Simulation summary

We ran B2GP-PLYP-D3(BJ)//ωB97X-D3(BJ) on the gas-phase dissociative ionization e⁻ + MoO2Cl(OEt) → MoO2Cl + OEt⁺ (rearranged) + 2 e⁻ (remark: not checked against measurements) and found that its thermochemical threshold Eth(0 K) is 10.68 eV.